La3CoIn3Ge2 [P-62m] was studied in r2SCAN, where its K0 equals 69 GPa.
Within r2SCAN+SOC, Cs2RbRhF6 [Fm-3m] is found to have a valence-band split-off energy of 0.24 eV, a valence-band spin-splitting energy of 0.00 meV, a valence-band spin-splitting strength αv of 0.00 eV Å, a conduction-band spin splitting of 0.00 meV and a spin-splitting strength α in the conduction band of 0.00 eV Å.